Task: estimate the DFT-r2SCAN result for MgCu2TiTe4 (space group Fmm2).
Answer: a-axis length 8.708 Å, b-axis length 8.712 Å, c 12.12 Å, volumetric mass density 5.127 g/cc and average nearest-neighbour interatomic distance 2.625 Å

Q: What does SevenNet-0+D3(BJ) (machine-learned potential) give for C<sub>6</sub>H<sub>6</sub>N<sub>2</sub>OS<sub>2</sub> (space group P2<sub>1</sub>) (at 1 GPa) (remark: doubtful: it relaxed to a cell whose proportions differ from the given one's by over 8%; without LO-TO splitting)?
A: The top zone-centre optical mode is 3332 cm-1.

Q: What does SCAN give for Al<sub>4</sub>In<sub>2</sub>As<sub>5</sub>Sb (space group P3m1)?
A: The harmonic average of the effective mass of holes over crystal directions is 0.211 m0.

Q: What does DFT-HSE06 give for InGa5Al2As8 (space group C2) (at 4.5 GPa)?
A: The volume is 22.3 Å³/atom.